interstitial F at the Σ5 (310)[001] symmetric tilt grain boundary in rock-salt TiN, most stable interstitial site, one solute atom per 0.57 nm² / r²SCAN (remark: not checked against measurements) / energy of the segregated solute minus that of the solute at an interstitial site in bulk TiN: -5.39 eV